Computed values

formula	case	functional	remark	result
pristine Mo(110)	C atom (bonded to H, N and C, and to 2 Mo of the surface) of intact adsorbed pyridine, adsorbate coverage of 0.89 per nm²	r²SCAN ΔSCF on r²SCAN+rVV10 geometries	not checked against measurements	core-level C 1s binding-energy shift (relative to C bonded to H, N and C in gaseous pyridine, after adding the adsorbate-free surface's work function) -1.59 eV; initial-state part of the C 1s shift (relative to C bonded to H, N and C in gaseous pyridine, after adding the adsorbate-free surface's work function) 1.58 eV; final-state (screening) part of the C 1s shift (relative to C bonded to H, N and C in gaseous pyridine, after adding the adsorbate-free surface's work function) -3.17 eV
pristine W(110)	C atom (in C2H6Al; bonded to 3 H and Al) of reacted AlMe2Cl (split into C2H6Al (on W) and Cl (on W)), adsorbate coverage of 0.88 per nm²	r²SCAN ΔSCF on r²SCAN+rVV10 geometries	not checked against measurements; other products may be lower	core-level C 1s binding-energy shift (relative to C bonded to 3 H and Al in gaseous AlMe2Cl, after adding the adsorbate-free surface's work function) -1.79 eV; initial-state part of the C 1s shift (relative to C bonded to 3 H and Al in gaseous AlMe2Cl, after adding the adsorbate-free surface's work function) 0.32 eV; final-state (screening) part of the C 1s shift (relative to C bonded to 3 H and Al in gaseous AlMe2Cl, after adding the adsorbate-free surface's work function) -2.11 eV
silanol-terminated SiO2 (α-cristobalite, (101) face) with 4.9 single ≡Si–OH sites per nm²	C atom (in a molecule with no bond to the surface; bonded to 3 C and Hf; one of 2 alike) of intact adsorbed Hf(MeCp)2Me(OMe), adsorbate coverage of 0.61 per nm²	HSE06 ΔSCF on r²SCAN+rVV10 geometries	not checked against measurements	core-level C 1s binding-energy shift (relative to C bonded to 3 C and Hf in gaseous Hf(MeCp)2Me(OMe)) 0.10 eV
non-crystalline Al2O3 carrying 7.2 OH per nm² of surface	C atom (bonded to H, O and 2 C) of intact adsorbed AlMe2(OiPr), adsorbate coverage of 0.90 per nm²	HSE06 ΔSCF on r²SCAN+rVV10 geometries	not checked against measurements; one small patch, and a learned potential made the glass; the surface is metastable, as it has a lower form; a bond of the surface opens	core-level C 1s binding-energy shift (relative to C bonded to H, O and 2 C in gaseous AlMe2(OiPr)) -0.22 eV